First-principles data

| crystal | symmetry | theory | remark | energy of mixing from Al2S2Se and Al2Te2Se in the I41md structure [meV/atom] |
|---|---|---|---|---|
| ordered Al$_2$Te$_{0.5}$S$_{1.5}$Se | Cm | DFT-HSE06 | doubtful: it includes the strain energy of another functional's geometry | 8.006 |